First-principles data

ferroelectric orthorhombic HfO2, Sc-for-Hf substitution adjacent to a Ta-for-Hf substitution (Sc_{Hf}–Ta_{Hf}), charge -1, spin 1/2, about C1 symmetry, nucleus: Hf with 7 O at 2.04 to 2.23 Å, 3.45 Å from the atom with the most spin by PBEsol on HSE06 geometries (remark: the electron may be partly the host's own) → spin-up minus spin-down electron count in the atom's Voronoi cell 0.013 electrons